First-principles data

## O3-NaTiO2
DFT (r2SCAN) results
heat of formation: -2.70 eV per atom

## Sr3Ge3H2 (space group C2/m)
r2SCAN+rVV10 results
heat of formation: -0.65 eV per atom

## P2S2BrCl (space group Pmn21)
r2SCAN+D4 results
heat of formation: -0.36 eV per atom

## SrCdAl (space group Imma)
DFT (PBE) results
heat of formation: -0.25 eV per atom

## AuCu3-type YTl3 (space group Pm-3m)
DFT (r2SCAN) results
heat of formation: -0.30 eV per atom

## NaAlPo2 (space group I4/mcm)
r2SCAN+rVV10 results
heat of formation: -0.58 eV per atom

## AgSbP2Se6 (space group P21)
r2SCAN+rVV10 results
heat of formation: -0.17 eV per atom

## LuNiOsSi2 (space group I-4m2)
DFT (r2SCAN) results
heat of formation: -0.79 eV per atom

## Li2O2 (space group C2/m)
DFT (r2SCAN) results
heat of formation: -1.50 eV per atom
observed: Li2O2 (hexagonal, P63/mmc): formation enthalpy = -632.62 kJ/mol (298 K)

## Na2HgS2 (space group P21/c)
r2SCAN+rVV10 results
heat of formation: -0.91 eV per atom

## TlP2ON3 (space group Ima2)
DFT (r2SCAN) results
heat of formation: -0.82 eV per atom

## RaHCl (space group P4/nmm)
DFT (LDA) results
heat of formation: -1.70 eV per atom